r2SCAN+rVV10 predicts that the (010) surface plane of triclinic C26H36Cd2N2S6 (P-1, #2) (H-terminated, with Cd beneath, from the bulk band edges) has an electron affinity of 2.6 eV.